Simulation summary

With r2SCAN, we obtain for NORbSi in #29 a D$_{calc}$ of 4.09 g/cc, an energy above the convex hull of competing phases of -35 meV atom⁻¹ and an E$_{coh}$ of 5.08 eV per atom.
With PBE, we obtain for BeGa$_2$Ir$_2$Nb$_2$ in #122 an enthalpy of formation of -0.5 eV per atom.
Calculations on Ca$_2$PaSi$_6$ in #164 with PBEsol yield a magnetic moment of 0.0 Bohr magnetons per atom.
Calculations on AgTe$_2$Tm in #160 with r2SCAN+rVV10 (remark: 4f levels left out) yield a computed band gap of 0.9 eV.
With r2SCAN, we obtain for Mg$_2$O$_6$RuSc in #146 an enthalpy of formation of -2.5 eV per atom.
Calculations on I$_6$NbRu in #22 with r2SCAN+rVV10 yield a D$_{calc}$ of 5.89 g/cc, an energy above the convex hull of competing phases of 67 meV atom⁻¹, an E$_{coh}$ of 3.13 eV per atom and a Fermi-level density of states of 0.51 per eV per atom.
Calculations on Br$_3$Cl$_2$CrTl$_3$ in #15 with r2SCAN+U+rVV10 yield a maximum local moment m$_{max}$ of 3.56 Bohr magnetons, a net magnetization of 0.00 T and a ferromagnetic stabilization energy relative to the lowest competing magnetic order of -9 meV per magnetic atom.
Calculations on Pb₂AlCl₇ in P31m, no. 157 with r2SCAN+rVV10 yield a D$_{calc}$ of 3.83 g/cc, an energy above the convex hull of competing phases of 87 meV atom⁻¹ and an E$_{coh}$ of 3.45 eV per atom.
With r2SCAN, we obtain for CoK$_3$O$_2$ in #136 a D$_{calc}$ of 2.70 g/cc, an energy above the convex hull of competing phases of 8 meV atom⁻¹ and an E$_{coh}$ of 3.36 eV per atom.
With r2SCAN, we obtain for TlIn3Te6 in Cm an enthalpy of formation of -0.3 eV per atom.
Calculations on LaRe$_4$Sb$_{12}$ in #204 with r2SCAN yield a D$_{calc}$ of 9.11 g/cc, an energy above the convex hull of competing phases of 167 meV atom⁻¹, an E$_{coh}$ of 3.82 eV per atom and a Fermi-level density of states of 0.68 per eV per atom.
With r2SCAN+U, we obtain for F$_6$FeTl$_2$V in #71 an enthalpy of formation of -2.5 eV per atom.